crystal, symmetry, system, method, remark, formation energy [eV]
UNi5, F-43m, "neutral H interstitial, 24-atom cell, Ni-rich", SevenNet-l3i5 (machine-learned potential), -, -0.03
monoclinic Co1 I4 Rb2, "P2_1/m, #11", "neutral rubidium vacancy defect (v_Rb) (11-fold site), 28-atom simulation cell, with respect to the elemental phases", r2SCAN, -, 4.13
monoclinic Al1 Ga3 In2 Sb6, "Pm, #6", "neutral interstitial antimony (Sb_i), 24-atom simulation cell, with respect to the elemental phases", LDA, doubtful: it includes the strain energy of another functional's geometry, 2.53
triclinic Ge8 S3 Se5, "P1, #1", "neutral interstitial oxygen (O_i), 32-atom simulation cell, with respect to the elemental phases", r2SCAN+rVV10, -, -0.66
monoclinic Au6 Ti1 Zr1, "C2/m, #12", "neutral antisite titanium on the gold sublattice (Ti_Au) (next to 8 Au, 2 Ti and 2 Zr), 32-atom simulation cell, with respect to the elemental phases", r2SCAN, -, 0.06
LaYBi, P4/nmm, "neutral La vacancy, 24-atom cell, from the pure elements", PET-OMAD-S (machine-learned potential), -, 1.76
orthorhombic Mo1 Si2 Ta3, "Fmm2, #42", "neutral tantalum vacancy defect (v_Ta) (next to 3 Mo, 4 Si and 8 Ta), 36-atom simulation cell, with respect to the elemental phases", PET-OMat-S (machine-learned potential), -, 3.53
rhombohedral C3 N1 S4 Y8, "R-3m, #166", "neutral carbon vacancy defect (v_C), 32-atom simulation cell, with respect to the elemental phases", r2SCAN+D3(BJ), -, 2.19